First-principles data

| formula | space group | case | method | result |
|---|---|---|---|---|
| delafossite CuRhO2 | - | [0001]–[1-100] shear strain: +1.5% | SevenNet-0 (machine-learned potential) | elastic strain energy 0.165 meV/atom; shear stress τ 0.286 GPa |
| zinc monosulfide (ZnS) | #156 | [1-100]–[11-20] shear strain: +4.5% | Stillinger-Weber (force field) | elastic strain energy 3.013 meV/atom; shear stress τ 1.171 GPa |
| PbWS2Se2 | #10 | under uniaxial strain of +1.6% in the [001] direction, other dimensions fixed | rev-vdW-DF2 | elastic strain energy 1.766 meV/atom; uniaxial normal stress (compression negative) 1.515 GPa |
| TaNbO5 | #6 | -1.5% [001] uniaxial strain | DFT-PBE | elastic strain energy 1.364 meV/atom; uniaxial normal stress (compression negative) -1.887 GPa |
| CoCuAl2 | Cmme | +3% biaxial strain in the (001) plane | PET-OMAD-S (machine-learned potential) | elastic strain energy 22.39 meV/atom; average in-plane stress (tensile positive) 9.330 GPa |
| InGa3Al2N6 | #8 | [100]–[010] shear strain: +1.12% | DFT-PBE | elastic strain energy 0.446 meV/atom; shear stress τ 1.068 GPa |
| CdGeSb2Te5 | #156 | (0001) in-plane biaxial strain of +2% | rev-vdW-DF2 | elastic strain energy 4.915 meV/atom; average in-plane stress (tensile positive) 1.281 GPa |
| t-hafnium(IV) oxide | - | +0.5% [001] uniaxial strain | DFT-PBE | elastic strain energy 0.160 meV/atom; uniaxial normal stress (compression negative) 1.295 GPa |
| lithium tetrachlorogallate (LiGaCl4) | #12 | -3% [010] uniaxial strain | PET-OMat-S+D3(BJ) (machine-learned potential) | elastic strain energy 3.972 meV/atom; uniaxial normal stress (compression negative) -2.092 GPa |
| CdAl4O7 | C2/c | -1.2% uniaxial strain along [100] | rSCAN | elastic strain energy 0.873 meV/atom; uniaxial normal stress (compression negative) -1.680 GPa |
| Ti3V2Ge3 | P63/mcm | -1.6% uniaxial strain along [0001] | MACE-MPA-0 (machine-learned potential) | elastic strain energy 3.904 meV/atom; uniaxial normal stress (compression negative) -5.148 GPa |
| Pb2SSe | R-3m | +3% biaxial strain in the (0001) plane | DFT-PBE | elastic strain energy 11.19 meV/atom; average in-plane stress (tensile positive) 2.086 GPa |
| ordered Mg0.75Hg0.25O | #65 | (100) in-plane biaxial strain of -2.25% | SCAN | elastic strain energy 10.26 meV/atom; average in-plane stress (tensile positive) -6.594 GPa |
| Mo5Ag2 | #69 | (001) in-plane biaxial strain of -2.25% | EAM (force field) | elastic strain energy 19.75 meV/atom; average in-plane stress (tensile positive) -8.939 GPa |
| ordered Si2.5Ge0.5C2 | #119 | +1% [001] uniaxial strain | MACE-MPA-0 (machine-learned potential) | elastic strain energy 0.692 meV/atom; uniaxial normal stress (compression negative) 1.814 GPa |
| PdCo2NiO4 | #10 | (100) in-plane biaxial strain of -1.5% | DFT-PBE | elastic strain energy 5.703 meV/atom; average in-plane stress (tensile positive) -5.877 GPa |
| SiC4 | R3m | +2% biaxial strain in the (0001) plane, other dimensions held | MEAM (force field) | elastic strain energy 11.41 meV/atom; average in-plane stress (tensile positive) 12.25 GPa |
| Ag2TaNbO6 | #146 | (11-20)-plane biaxial strain: +2.4%, cell clamped out of plane | DFT-PBEsol | elastic strain energy 14.44 meV/atom; average in-plane stress (tensile positive) 7.401 GPa |
| rhombohedral arsenic | - | +2.4% [1-100] uniaxial strain | DFT (LDA) | elastic strain energy 4.159 meV/atom; uniaxial normal stress (compression negative) 2.647 GPa |
| Pb2Sn4Se3Te3 | #10 | (001) in-plane biaxial strain of -3.6% | PET-MAD-S 1.6 (machine-learned potential) | elastic strain energy 13.80 meV/atom; average in-plane stress (tensile positive) -2.009 GPa |
| Ti3V2Si3 | #193 | (10-10) in-plane biaxial strain of -1.5% | CHGNet 0.3.0 (machine-learned potential) | elastic strain energy 3.891 meV/atom; average in-plane stress (tensile positive) -2.824 GPa |
| Ga5AlN6 | #157 | (0001) in-plane biaxial strain of +4.5% | GFN1-xTB (tight binding) | elastic strain energy 31.21 meV/atom; average in-plane stress (tensile positive) 7.999 GPa |
| LiNbO2 | P63/mmc | +2% biaxial strain in the (11-20) plane, other dimensions held | PET-MAD-S 1.6 (machine-learned potential) | elastic strain energy 7.387 meV/atom; average in-plane stress (tensile positive) 5.910 GPa |
| TaNbC | #156 | (11-20) in-plane biaxial strain of -3% | SevenNet-l3i5 (machine-learned potential) | elastic strain energy 35.50 meV/atom; average in-plane stress (tensile positive) -13.55 GPa |